ordered ZnSn0.5Si0.5As2 in I-42m by GGA-PBEsol => lowest ω_opt(Γ) (< 0 if imaginary) 63.55 cm⁻¹
Sc3AgAl3Ge2 in P31m by MN12-SX => density of states within about 0.4 eV of the Fermi energy 0.363 states/eV per atom
Ta2V4FeIr in Pm by r2SCAN+rVV10 => density of states within about 0.4 eV of the Fermi energy 0.703 states/eV per atom, mixing energy relative to V6FeIr and Ta6FeIr in the Pm-3 structure 43.29 meV per atom
calcium zirconate in Cmcm, (010) facet, film 10.3 angstroms in thickness by LDA => ionisation energy 3.56 eV
Ag3Cu7 in Pmmm, (110) surface, 4.0 Å film by r²SCAN (remark: doubtful: the cells may differ in a second way, such as a distortion that only some of them made, so their differences needn't come from the stated change) => work function φ 4.49 eV
TiSiNbGe3 in C2 by HSE06 => theoretical electronic band gap 0.00 eV
Heusler HfCu2Al, neutral V_{Al} center, supercell size: 32 atoms, reference: pure elements by HSE06 (remark: doubtful: it includes the strain energy of another functional's geometry) => E_form 3.21 eV
Sc6InGa5 in Immm, neutral V_{Sc} center (next to 6 Ga, 2 In and 6 Sc), supercell size: 24 atoms, reference: pure elements by N12 (remark: doubtful: it includes the strain energy of another functional's geometry) => E_form 1.26 eV
SrCoGa5 in P4/mmm, Ba_{Sr} center, on 1 of 4 sublattice sites by r²SCAN => cell parameter a 4.319 Å, c lattice constant 7.090 Å, average nearest-neighbor distance at the 12-coordinate dopant site 3.161 Å, relative change in volume per atom 2.447 %
In7PAs4Sb2 in P1, neutral As_{i} center, supercell size: 28 atoms, reference: pure elements by GGA-PBEsol (remark: doubtful) => E_form 2.44 eV
Mg2MnO3 in Immm, Al_{Mn} center, on 1 of 6 sublattice sites by optPBE-vdW (remark: doubtful: the moment doesn't fit the electron count, so bands are partly filled on this k-mesh) => total magnetic moment per cell 4.192 μB, maximum atom-resolved spin moment 4.300 μB
Al3P2Sb in Imm2 by PET-OMat-S (machine-learned potential) => E_f -0.43 eV atom⁻¹